| formula | symmetry | theory | formation energy [eV/atom] |
|---|---|---|---|
| AlB₂As₂Sb | Imm2 | DFT (PBEsol) | 0.2 |